formula & space group & case & method & result & expt. \\
\hline
Sc2Ta3C5 & C2/m & - & PBE & elastic shear modulus 196.6 GPa; E 470 GPa & - \\
intermetallic Ce$_2$Rh$_3$Ga & R$\bar{3}$m & - & r2SCAN & elastic shear modulus 45 GPa; E 121 GPa & - \\
TiAlAc$_{2}$O$_{6}$ & I4/mmm & - & r2SCAN+U & elastic shear modulus 89 GPa & - \\
beryllium silicon nitride & Pmc2$_1$ & - & r2SCAN & elastic shear modulus 192 GPa; E 456 GPa & - \\
BN$_2$Ti$_2$V & Cmcm & NM calculation & PBE & elastic shear modulus 191 GPa; E 464 GPa & - \\
tantalum rhenium silicide TaReSi & Ima2 & - & r2SCAN & elastic shear modulus 123.5 GPa; E 322 GPa & - \\
intermetallic CaIrIn$_4$ & Pmma & - & r2SCAN & elastic shear modulus 40.4 GPa; E 102 GPa & - \\
B1 beryllium oxide & - & - & PBE & elastic shear modulus 145 GPa; E 362 GPa & BeO (P63mc): shear modulus = 145 GPa (ceramic, Thermalox grade, sample density 2.84 g/cm3), Young's modulus = 352 GPa (fibre, tensile modulus) \\
LuNiSi3 & Cmmm & - & r2SCAN & elastic shear modulus 93 GPa; E 226 GPa & - \\
wolframite indium niobate & - & - & PBE & elastic shear modulus 59 GPa; E 158 GPa & - \\
vanadium nickel boride V$_2$NiB$_2$ & Immm & - & r2SCAN & elastic shear modulus 202.9 GPa; E 490 GPa & - \\
magnesium zirconium carbide Mg$_2$ZrC$_2$ & P$\bar{3}$m1 & - & r2SCAN & elastic shear modulus 109 GPa; E 254 GPa & - \\
sodium vanadium tungsten oxide NaVW$_2$O$_8$ & P2/c & - & r2SCAN+U & elastic shear modulus 52 GPa; E 134 GPa & - \\
intermetallic TiCo$_2$Ni & Cmcm & - & r2SCAN & elastic shear modulus 70 GPa; E 187 GPa & - \\
CaBeGe & P4/nmm & - & r2SCAN & elastic shear modulus 48 GPa; E 115 GPa & - \\
AsGdOZn & P4/nmm & - & r2SCAN & elastic shear modulus 41 GPa; E 105 GPa & - \\
lithium rhodium phosphide LiRh$_2$P$_2$ & I4/mmm & - & r2SCAN & elastic shear modulus 52 GPa; E 140 GPa & - \\
Ni3Se4 & Fd-3m & - & r2SCAN & elastic shear modulus 36 GPa; E 96 GPa & - \\
cadmium chloride & P6$_3$mc & - & r2SCAN+rVV10 & elastic shear modulus 11 GPa; E 30 GPa & - \\
niobium rhenium boride NbRe$_2$B & Cmcm & - & r2SCAN & elastic shear modulus 184 GPa; E 464 GPa & - \\
HLa$_2$N$_3$Ti & Immm & - & r2SCAN & elastic shear modulus 94 GPa; E 236 GPa & - \\
intermetallic YbZnIn & P6$_3$/mmc & - & r2SCAN & elastic shear modulus 38.3 GPa; E 93 GPa & - \\
FO$_3$SeTl & P$\bar{1}$ & - & r2SCAN+rVV10 & elastic shear modulus 9 GPa; E 25 GPa & - \\
NiGeAs2O6 & R3 & - & r2SCAN+rVV10 & elastic shear modulus 31 GPa; E 78 GPa & - \\